DFT results

C2H5SH(ads) on clean Mo(110), coverage 0.89 per nm², reacted: split into C2H5S (on Mo) and H (on Mo), 1 S-H bond opened by rev-vdW-DF2 (remark: the same calculation in r2SCAN+rVV10 missed its lab check; other products may be lower) → reactive adsorption energy from the gas (negative if exothermic) -3.35 eV
BCl3 adsorbed on amorphous SiO2 with 2.1 OSiMe3 and 2.1 OH per nm², coverage 0.69 per nm², reacted: split into BCH3Cl2 (with CH3 from the surface, unbound) and Cl (on Si), 1 B-Cl bond opened by rev-vdW-DF2//r²SCAN+rVV10 (remark: not checked against measurements; one small patch, and a learned potential made the glass; the surface is metastable, as it has a lower form; other products may be lower) → reactive adsorption energy from the gas (negative if exothermic) -0.83 eV
CF2 adsorbed on Si(100)-(2×1), with one F on each dimer atom, coverage 0.85 per nm², reacted: its C on 2 Si, inserted into a surface bond, and in the surface 1 Si-Si bond opened by RPBE-D3//r²SCAN+rVV10 (remark: not checked against measurements; other products may be lower) → reactive adsorption energy from the gas (negative if exothermic) -2.19 eV
SiH2Cl2 on rutile TiO2(110) with a fluorinated surface of 5.2 terminal and 5.2 bridging F per nm², coverage 0.87 per nm², reacted: split into SiHF2Cl (with F2 from the surface, unbound) and HCl (unbound), 1 Si-H and 1 Si-Cl bonds opened and 1 Cl-H bond formed by HSE06-D3//r²SCAN+rVV10 (remark: not checked against measurements; electrons probably enter the slab's conduction band, so it's sensitive to the cell and method; depends on the slab's thickness; the surface is metastable, as it has a lower form; other products may be lower) → reactive adsorption energy from the gas (negative if exothermic) -1.54 eV